Formula, Space group, Functional, Theoretical least direct gap [eV], Density [g/cm³], Energy above competing phases [meV/atom]
K2TiS3, Cmcm, HSEsol, 2.02, 2.38, -33